Computed values

compound, case, theory, result
aqueous species Sn(C2O4)(OH)4²⁻, "octahedral, singlet, ligand bound by 2 carboxyl O; ligand, in any protonation state: oxalate", ωB97M-V/SMD//B3LYP-D4 with no outer waters, Sn charge in Knizia's intrinsic atomic orbital scheme 1.94 e; intrinsic atomic orbital charge on the oxalate ligand -1.51 e; IAO group charge averaged over the hydroxide ligands -0.61 e; maximum hydrogen IAO charge 0.384 e
aqueous [Sn(HPO4)(OH)2]²⁻, "trigonal pyramidal, singlet, ligand bound by 1 phosphoryl O, protonated at phosphoryl O; ligand, in any protonation state: phosphate", ωB97M-V/SMD//B3LYP-D4 with no outer waters, Sn charge in Knizia's intrinsic atomic orbital scheme 1.02 e; total IAO charge on coordinated HPO4 -1.77 e; IAO group charge averaged over the hydroxide ligands -0.62 e; maximum hydrogen IAO charge 0.378 e
[Sn(OH)(H2O)5]³⁺(aq), "octahedrally coordinated, singlet spin state", ωB97M-V/SMD//B3LYP-D4 with no outer waters, Sn charge in Knizia's intrinsic atomic orbital scheme 2.11 e; mean IAO partial charge on the H₂O ligands 0.27 e; intrinsic atomic orbital (IAO) charge of the hydroxo ligand -0.46 e; maximum hydrogen IAO charge 0.471 e
[SnF2(H2O)4]2+ cation in aqueous media, "octahedrally coordinated, singlet spin state", ωB97M-V/SMD//B3LYP-D4 with no outer waters, Sn charge in Knizia's intrinsic atomic orbital scheme 2.18 e; average IAO charge per F ligand -0.62 e; mean IAO partial charge on the H₂O ligands 0.26 e; maximum hydrogen IAO charge 0.469 e